Simulation summary

SevenNet-l3i5 (machine-learned potential) predicts that Ag (Fm-3m) has a Hill shear modulus of 21.57 GPa, an aggregate Young's modulus Y (VRH) of 60.08 GPa, a single-crystal elastic constant C11 of 111.0 GPa, a single-crystal elastic constant C12 of 84.20 GPa and a single-crystal elastic constant C44 of 29.69 GPa. When it is measured, the shear modulus is 30.3 GPa (293 K, isotropic aggregate), the Young's modulus is 83 GPa (bulk reference value), the C11 is 124 GPa (A1, single crystal, 298 K, adiabatic), the C12 is 93.4 GPa (A1, single crystal, 298 K, adiabatic) and the C44 is 45.4 GPa (fcc, single crystal, 298 K, adiabatic). r²SCAN gives zinc gallium aluminum oxide (Zn6GaAl3O12) (Cm) a ΔHf of -2.2 eV/atom. MACE-MPA-0 (machine-learned potential) gives rutile MnF2 (P42/mnm) (+3.6% biaxial strain in the (001) plane) (remark: not the ground state) a min. optical phonon freq. at Γ (imag. as negative) of 85.95 1/cm. GGA-PBE predicts that cesium thallium iodide (CsTlI2) (P-3m1) has an electron band mass of 0.40 mₑ. GGA-PBE gives Pb2SSe (P3m1) an average volume per atom of 35 Å³ per atom. HSE06@PBE predicts that chloromagnesite (MgCl2) (-1.2% biaxial strain in the (0001) plane) has a calculated VBM–CBM gap of 7.1 eV. As measured, unstrained MgCl2 (R-3m) has a band gap of 9.2 eV. PET-MAD-S 1.6 (machine-learned potential) predicts that indium gallium tin oxide (InGaSnO5) (P2/m) (-4.5% biaxial strain in the (001) plane) has an average volume per atom of 12 Å³ per atom. r²SCAN predicts that Ge3As4 (I-43d) (-1.6% biaxial strain in the (001) plane) has an average volume per atom of 23 Å³ per atom.